Calculated properties

At the HSE06 on r²SCAN geometries level, a Ga atom (bonded to 4 O; 3.22 Å from the defect) at an O vacancy holding one H (charge +1; as H on metal; the missing O was bonded to 1 In, 1 Ga and 2 Zn; nearest metals Ga at 1.8 Å, Zn at 2.2 Å, In at 2.5 Å, Zn at 2.9 Å and Ga at 3.2 Å) in amorphous In-Ga-Zn-O (In:Ga:Zn = 1:1:2) (remark: such values missed their lab check; a learned potential made the glass) shows a C_Q (e²qQ/h) of ⁷¹Ga of 19.2 MHz. At the LAK ΔSCF on r²SCAN geometries level, an O atom (bonded to 3 Al at 1.76 to 1.83 Å; 2.5 Å from the defect's centre; 3.3 Å into the amorphous Al2O3 from the electrode's outer plane) at an O vacancy (3.7 Å into the amorphous Al2O3 from the electrode's outer plane) in a stack of amorphous Al₂O₃ sandwiched between Mo(110) electrodes with 6.2 additional O atoms/nm² (remark: atoms' shifts narrowly missed their lab check; one small model of the interface; the stack has a lower, rebuilt form) shows an O 1s chemical shift relative to the same atom in the absence of the defect of -0.14 eV. At the r²SCAN+rVV10 level, Cl on an O dangling-bond site (one Si backbond) near the interface of a-SiO₂ on a MoS₂ monolayer (1.5 Å into the a-SiO₂ from interface 1) (remark: one site in one model; not checked against measurements) shows a passivation reaction energy (negative if exothermic) exchanging atoms with Cl2 molecules and O2 molecules (Fermi level at mid-gap of monolayer MoS2) of -0.09 eV. At the r2SCAN level, In migration by the vacancy mechanism in Ti2N [P42/mnm] (on Ti's site, paired with a vacancy of Ti) (remark: not checked against measurements; activation energies built on it missed their lab check) shows an energy barrier for migration parallel to [001] of 2.43 eV, an upper bound on the migration barrier for three-dimensional diffusion of 3.03 eV and an energy of the highest solute–vacancy exchange transition state above the lowest-energy solute–vacancy pair of 0.78 eV. According to PBEsol on HSE06 geometries, a missing N atom adjacent to C incorporated on the N sublattice in zinc-blende BN (charge +1, spin 1/2, about Cs symmetry, nucleus: B with 1 C at 1.49 Å and 2 N at 1.50 Å, 2.94 Å from the atom with the most spin) has a ¹¹B Fermi contact term A_iso of 8.81 MHz, a ¹¹B anisotropic hyperfine constant b (A∥ = a + 2b) of 4.60 MHz, a nuclear quadrupole coupling constant of ¹¹B of 3.71 MHz and a N↑ − N↓ in the atom's Voronoi cell of 0.085 electrons. According to RPBE//rev-vdW-DF2, the loss of one H atom from adsorbed NH₃ to the Rh(211) surface, leaving NH₂* and H*, at a CH₂CHCH₂ precoverage of 2.8 per nm² (1.07 nm² of surface per periodic cell) has an Ea from the adsorbed reactant of 1.41 eV, a reverse Ea relative to isolated adsorbed products of 1.23 eV, a saddle-point energy with respect to the gaseous reactant of 1.23 eV and a ΔEa,app (covered − clean), with gas-phase reference states of 0.97 eV. According to ωB97M-V//ωB97X-D3(BJ), gaseous ScH(NMe2)2 (name: bis(dimethylamido)hydridoscandium) has a positive-ion energy change on relaxing from the neutral's geometry of -0.53 eV. According to DD-PBE0 on HSE06 geometries, Au at a substitutional site in Ge (at the measured lattice, charge 0, spin 1/2, about Cs symmetry, nucleus: Ge with 4 Ge at 2.44 to 2.45 Å, 2.44 Å from the atom with the most spin, mean of 2 alike) (remark: sensitive to the k-mesh) has a N↑ − N↓ in the atom's Voronoi cell of 0.038 electrons. According to BEEF-vdW on rescaled rev-vdW-DF2 geometries, the Ag_Ni defect 1.4 Å beneath the Al-terminated (100) surface of NiAl (remark: the same calculation in rev-vdW-DF2 missed its lab check on pure metals; metastable, as a structure with a displaced host atom lies lower; reference state: run without spin, though it may be magnetic) has an E_seg (vs. equivalent site 4.3 Å deep, negative when this site is preferred) of -0.18 eV. According to rev-vdW-DF2, a layer of N adatoms on the stepped Mo(321) face (nitrogen coverage 10.8 nm⁻²) (remark: this method missed its lab check on pure metals) has an integral adsorption energy per N atom relative to gaseous NH₃ − 3/2 H₂, negative if exothermic of -0.73 eV. According to r²SCAN ΔSCF on r²SCAN+rVV10 geometries, an O atom (in C2H5O; bonded to C, and to 3 Zn of the surface) of the adsorbed product of the step OH* + EtOH → OEt* + H2O on ZnO(0001) (wurtzite, hydroxylated, 5.6 bridging OH/nm²) (0.92 nm⁻² coverage) (remark: the slab has an unscreened polarization field; the slab's own field lowers the top's lines by roughly 0.2 eV against the substrate's; the product may have lower forms) has an O 1s binding energy (referenced to the vacuum level of the adsorbate-free surface, calibrated to one measured line) of 534.25 eV, an O 1s relative binding energy (substrate line set to zero) of 0.97 eV and an O 1s initial-state shift vs. the substrate line of 0.32 eV. At the CCSD(T)//ωB97X-D3(BJ) level, the gas-phase ion-pair formation e⁻ + ZrF4(NCMe) → ZrF3(NCMe)⁺ + F⁻ + e⁻ (NCMe: acetonitrile) (remark: not checked against measurements) shows a thermodynamic threshold (T = 0 K) of 9.04 eV.